[r2SCAN+rVV10//rev-vdW-DF2] RuOF2(ads) → RuOF(ads) + F(ads) on the Ru(0001) surface (remark: the same calculation in rev-vdW-DF2 missed its lab check; may be bound too weakly, as this method favours another spin): intrinsic activation energy of the surface step, from the adsorbed reactant = 0.29 eV, ETS − E(gas-phase reactant) = -4.35 eV
[r2SCAN+rVV10//rev-vdW-DF2] SiN(CH3)2(ads) → N(CH3)2(ads) + Si(ads) on the Mo(110) surface (remark: the same calculation in rev-vdW-DF2 missed its lab check): intrinsic activation energy of the surface step, from the adsorbed reactant = 0.65 eV
[optB88-vdW//rev-vdW-DF2] breakdown of Al(CH2CHCH2)(CH3) already adsorbed on Al/Co-terminated CoAl(110) into Al(CH3)* and CH2CHCH2* (remark: the same calculation in rev-vdW-DF2 missed its lab check): intrinsic activation energy of the surface step, from the adsorbed reactant = 0.17 eV
[optB88-vdW//rev-vdW-DF2] the reaction CH2CHCHCHO* → CH2CHCHCO* + H* on Ir(211) (remark: the same calculation in rev-vdW-DF2 missed its lab check): intrinsic activation energy of the surface step, from the adsorbed reactant = 0.78 eV
[RPBE//rev-vdW-DF2] scission of surface-bound CHNH2 into surface-bound NH2 and CH on Rh(111): intrinsic activation energy of the surface step, from the adsorbed reactant = 1.03 eV
[r2SCAN+rVV10//rev-vdW-DF2] Mo(NH3)Br* decomposition to Mo(NH3)* + Br* over Mo/N-terminated β-Mo2N(001) (remark: the same calculation in rev-vdW-DF2 missed its lab check): intrinsic activation energy of the surface step, from the adsorbed reactant = 0.19 eV
[rev-vdW-DF2] the reaction SiH2Br* → SiH2* + Br* on Si/Ti-terminated C54-TiSi2(131) (axes a < b < c) (remark: this method missed its lab check): intrinsic activation energy of the surface step, from the adsorbed reactant = 0.01 eV